DFT results

formula & symmetry & case & functional & remark & specific surface energy [J m-2] \\
\hline
(001) SmScSi surface & I4/mmm & 7.8 Å thick film & DFT (PBEsol) & - & 0.62 \\
(100) Ag$_{4}$Cu surface & P4/nmm & 4.3 Å thick film & hybrid DFT (HSE06) & doubtful: it includes the strain energy of another functional's geometry & 0.97 \\
(010) CaMnF$_{6}$ surface & C2/m & 8.6 Å thick film & r2SCAN+rVV10 & - & 0.75 \\
Rb2NaLaF6 & I4/m & (100) surface, 9.5 Å film & PET-MAD-S 1.6 (machine-learned potential) & - & 0.52 \\
(100) AgCu$_{2}$Al$_{4}$ surface & I4mm & 5.5 Å thick film & DFT (PBEsol) & doubtful: the cells may differ in a second way, such as a distortion that only some of them made, so their differences needn't come from the stated change & 1.28 \\
CaRhNiSi2 & I-4m2 & (100) surface, 7.9 Å film & DFT (PBEsol) & - & 1.65 \\
(001) Sr$_{8}$N$_{4}$O surface & F$\bar{4}$3m & 5.4 Å thick film & hybrid DFT (HSE06) & doubtful: it includes the strain energy of another functional's geometry & 0.41 \\
(110) Ca$_{3}$Al$_{2}$Ge$_{4}$ surface & C2/m & 7.7 Å thick film & DFT (PBEsol) & - & 0.89 \\